Computed values

compound & symmetry & system & theory & remark & result \\
\hline
ordered Hf0.25Ti0.75Si0.75Ge0.25 & Pm & - & PBE & - & energy of formation -0.73 eV/atom \\
NiSnTa2O8 & C2/m & - & PET-OMat-S (machine-learned potential) & - & volume 14.2 Å³/atom \\
WVO4 & Cmmm & - & CHGNet 0.3.0 (machine-learned potential) & doubtful: it relaxed to a cell whose proportions differ from the given one's by over 8% & volume 11.5 Å³/atom \\
AlCl3 & - & 2D sheet, +2% biaxial strain in its plane & PBE & - & electron affinity 2.76 eV \\
RuNiSi2 & P21 & +1.6% biaxial strain in the (100) plane & r²SCAN & - & energy relative to the unstrained cell 7.024 meV/atom; mean in-plane stress, positive in tension 5.724 GPa \\
Mn2SnMoO7 & Cm & +2% biaxial strain in the (001) plane & LDA & - & net moment 0.91 μB/atom \\
NiAl3 & R-3m & +1.5% biaxial strain in the (0001) plane & CHGNet 0.3.0 (machine-learned potential) & - & energy relative to the unstrained cell 2.208 meV/atom; mean in-plane stress, positive in tension 1.612 GPa \\
TiPtSi & F222 & - & r²SCAN & - & density of states within about 0.2 eV of the Fermi level 0.799 states/eV per atom \\
MoIr2B4 & Immm & - & MACE-MPA-0 (machine-learned potential) & doubtful: it relaxed to a cell whose proportions differ from the given one's by over 8% & energy of formation -0.16 eV/atom \\
ordered AlSe0.5S0.5 & P-6m2 & - & rev-vdW-DF2 & - & volume 23.5 Å³/atom \\
ordered Ta0.5Nb0.5Co3 & P4/mmm & - & PBE & - & density of states within about 0.2 eV of the Fermi level 1.016 states/eV per atom \\
ordered Si0.5Ge0.5 & P3m1 & +1% biaxial strain in the (0001) plane & mBJ & - & calculated smallest direct gap 0.998 eV \\